- gaseous GeCl3(NEtMe)⁻, doublet, anion of: trichloro(ethylmethylamino)germane: ωB97X-D3(BJ) maximum Hirshfeld spin population on a single Cl atom 0.22, Hirshfeld spin on the ethylmethylamide ligand 0.06
- β-Si<sub>3</sub>N<sub>4</sub>, Pt in an interstitial position, μ<sub>tot</sub>(q = +2) = 0 μB, μ<sub>tot</sub>(q = +1) = 1 μB: DFT-HSE06 (remark: the spin is unsure; a lower electronic state was found; such energies were too low in their lab check) vertical PL energy, conduction band electron captured by the defect at q = +2 3.78 eV, vertical photoionization energy for hole emission from charge state +2 1.99 eV
- GaN:Zn (layered hexagonal, planarity enforced, Zn = 12.5% of cations, compensating V_N = 4.17% of N sites), no applied stress, one SQS realization with cell contents Ga<sub>42</sub>Zn<sub>6</sub>N<sub>46</sub>: HSE06 on r2SCAN+rVV10 geometries (remark: not checked against measurements) ΔE<sub>v</sub> relative to wurtzite (anion alignment) 0.27 eV, lowest unoccupied level relative to that of the wurtzite phase, aligned at the anions -0.12 eV
- a free-standing (001) film of 6 cation layers cut from polar orthorhombic (Pca21) ZrO2, polar axis c, with 1 NH3 taken up on each face per 27 Å² cell, faces named by its polarization as cut: r2SCAN+rVV10 (remark: not checked against measurements; the film left that phase as it relaxed, and what it became depends on the search; sensitive to the arrangement of H) E<sub>vac</sub> at the face with positive polarisation charge referenced to E<sub>vac</sub> at the face with negative polarisation charge 0.00 eV